Compound & Space group & System & Functional & Calculated bandgap energy [eV] \\
\hline
NaCdBO3 & C2/c & - & HSE06@PBE & 3.8 \\
LuCu$_{4}$Al$_{8}$ & I4/mmm & - & rSCAN & 0.0 \\
Ga$_{4}$NPAs$_{2}$ & R3m & - & DFT (PBEsol) & 0.0 \\
Ga4N3Cl3 & - & sheet & HSE06@PBE & 3.7 \\